Computed values

| Crystal | Space group | Case | Method | Result |
|---|---|---|---|---|
| AlTiC2 | P3m1, no. 156 | cell parameters taken from WAlC2 | hybrid DFT (HSE06) | net spin moment 0.25 Bohr magnetons per atom |
| SnZn2PdBa | Imm2, no. 44 | at 2 gigapascals | BEEF-vdW | mean density of states in a window of roughly ±0.2 eV centred on E_F 0.410 states/eV per atom |
| Ga3Cu2InO6 | C2/m, no. 12 | - | DFT (PBEsol) | compression modulus 145 GPa |
| beta-YAl3 | R-3m | - | MS-B86bl | mean density of states in a window of roughly ±0.4 eV centred on E_F 0.337 states/eV per atom |